Within DFT-PBE, the (10-10) surface of FePd (R-3m) (4.7 Å film) is found to have a nearest-neighbor distance averaged over all atoms of 2.490 Å, a slab thickness between the outermost nuclei of 3.551 Å and a separation of the closest pair of atoms of 2.372 Å.
A 2D sheet of monoclinic PdPtTe₂Se₂ (#6) (1L) was studied in PBE+D3(BJ), where its nearest-neighbor distance averaged over all atoms equals 2.588 Å, its out-of-plane distance between the outermost atoms equals 2.739 Å, its unit-cell edge length a equals 3.833 Å and its b lattice parameter equals 6.638 Å.
trigonal Be₂CaAs₂ (11-20) (#164) (slab thickness = 7.6 Å) was studied in DFT (LDA), where its nearest-neighbor distance averaged over all atoms equals 2.337 Å, its slab thickness between the outermost nuclei equals 5.901 Å and its separation of the closest pair of atoms equals 2.163 Å.
Within DFT-PBEsol, the (110) surface of rock-salt TaC (Fm-3m) (12.6 Å film) is found to have a nearest-neighbor distance averaged over all atoms of 2.169 Å, a slab thickness between the outermost nuclei of 11.00 Å and a separation of the closest pair of atoms of 2.084 Å.
Within DFT-PBE, tetragonal NbTi₃N₄ (1 0 0) (#139) (slab thickness = 8.6 Å) is found to have a nearest-neighbor distance averaged over all atoms of 2.082 Å, a slab thickness between the outermost nuclei of 6.687 Å and a separation of the closest pair of atoms of 2.011 Å.
A 2D sheet of rhombohedral AlCuAsI (#160) (1L) was studied in PBE+D3(BJ), where its nearest-neighbor distance averaged over all atoms equals 2.495 Å, its out-of-plane distance between the outermost atoms equals 4.174 Å and its unit-cell edge length a equals 3.880 Å.
Within DFT-PBEsol, half-Heusler PtMnSb (1 1 0) (slab thickness = 10.9 Å) is found to have a nearest-neighbor distance averaged over all atoms of 2.606 Å, a slab thickness between the outermost nuclei of 9.054 Å and a separation of the closest pair of atoms of 2.503 Å.
monoclinic CoIrGeSi (0 0 1) (#4) (slab thickness = 4.7 Å) was studied in DFT-r2SCAN, where its nearest-neighbor distance averaged over all atoms equals 2.304 Å, its slab thickness between the outermost nuclei equals 2.818 Å and its separation of the closest pair of atoms equals 2.227 Å.
cubic NiLuP (1 1 0) (#216) (slab thickness = 10.2 Å) was studied in DFT-PBEsol, where its nearest-neighbor distance averaged over all atoms equals 2.430 Å, its slab thickness between the outermost nuclei equals 8.480 Å and its separation of the closest pair of atoms equals 2.344 Å.
tetragonal CuFe (1 1 0) (#123) (slab thickness = 8.7 Å) was studied in DFT-PBEsol, where its nearest-neighbor distance averaged over all atoms equals 2.438 Å, its slab thickness between the outermost nuclei equals 6.931 Å and its separation of the closest pair of atoms equals 2.403 Å.
tetragonal ordered Zr₀.₅Ti₀.₅O₂ (1 0 0) (#119) (slab thickness = 7.8 Å) was studied in DFT-PBEsol, where its nearest-neighbor distance averaged over all atoms equals 1.902 Å, its slab thickness between the outermost nuclei equals 6.621 Å and its separation of the closest pair of atoms equals 1.761 Å.
tetragonal Hf₄CP₄ (1 0 0) (#139) (slab thickness = 6.8 Å) was studied in DFT-PBEsol, where its nearest-neighbor distance averaged over all atoms equals 2.387 Å, its slab thickness between the outermost nuclei equals 5.035 Å and its separation of the closest pair of atoms equals 2.079 Å.
A (10-10) slab of indium(III) antimonide (approximately 12 Å thick, with Bi on the outermost Sb sites) was studied in DFT-PBEsol, where its nearest-neighbor distance averaged over all atoms equals 2.817 Å, its out-of-plane distance between the outermost atoms equals 10.14 Å and its nearest-neighbour distance from a substitution site to the rest of the slab equals 2.822 Å.
orthorhombic Ni₄As₃Bi (1 0 0) (#44) (slab thickness = 9.2 Å) was studied in DFT-PBEsol, where its nearest-neighbor distance averaged over all atoms equals 2.340 Å, its slab thickness between the outermost nuclei equals 7.524 Å and its separation of the closest pair of atoms equals 2.227 Å.
A 2D sheet of ordered GeSe₀.₂₅S₀.₇₅ was studied in DFT-PBE, where its nearest-neighbor distance averaged over all atoms equals 2.440 Å, its out-of-plane distance between the outermost atoms equals 2.522 Å, its unit-cell edge length a equals 7.539 Å, its b lattice parameter equals 8.691 Å, its average distance between Se and its 3 nearest neighbours equals 2.599 Å and its average distance between S and its 3 nearest neighbours equals 2.468 Å.
monoclinic Cu₃Pt (0 1 0) (#12) (slab thickness = 4.1 Å) was studied in DFT-PBEsol, where its nearest-neighbor distance averaged over all atoms equals 2.503 Å, its slab thickness between the outermost nuclei equals 2.632 Å and its separation of the closest pair of atoms equals 2.484 Å.